First-principles data

1. TaPt₂Al₃ (P4/mmm, no. 123): PET-OMat-S (machine-learned potential) ΔE_f -0.7 eV atom⁻¹
2. RbNiO₆I (P312, no. 149): LDA conduction-band effective mass 2.09 m_0